Simulation summary

crystal, symmetry, case, theory, remark, calculated band-gap energy [eV], observed
TlCl, Cmcm, -, HSE06, -, 3.0, "TlCl (cubic, Pm-3m): band gap 3.2 eV"
Ba₂LuAgO₄, "P4/mmm, #123", on the lattice of Ba2ScAgO4, PBEsol, -, 0.9, -
rhombohedral double perovskite Ba₂BiSbO₆, -, -, HSE06, -, 2.9, -
Cu3Au-type PdAu₃, -, -, LDA, -, 0.0, -
CsRbCa2Sb2, P4mm, -, DSH+SOC, -, 2.6, -
Nb₆Cr, "C2/m, #12", +0.5% uniaxial strain along [100], optB86b-vdW, -, 0.0, -
AgCuGa₂Se₄, "I4̄2m, #121", -, r2SCAN, doubtful: the gap is so narrow that the bands may be crossed or inverted, 0.1, -
CdHgSTe, Pmm2, -, PBEsol0, "doubtful: the run may have ended in a false, metastable or unconverged electronic or spin state", 0.2, -
BeCdZn₄S₂TeSe₃, "P1, #1", -, HSE06, -, 2.4, -
Cd3Se2Te, P3m1, -, HSE06, -, 1.0, -
Mn₂InGe, "I4mm, #107", -, HSE12s, doubtful: it relaxed to a cell whose proportions differ from the given one's by over 8%, 0.0, -
NaSnH, "P2₁/m, #11", -, HSE06, -, 0.3, -
Ir5Pt, Cmmm, "+2% biaxial strain in the (001) plane, other dimensions held", r2SCAN, -, 0.0, -
BeZn₃S₂Se₂, "Amm2, #38", -, PBEsol+U, -, 2.4, -
LaNiO₃, "Imma, #74", +0.75% shear strain between [010] and [001], HSE12s, -, 0.0, "unstrained LaNiO3 (phase not stated): band gap 0 eV (metallic, no gap)"
CaSn₂, "P3̄m1, #164", -, WC, -, 0.0, -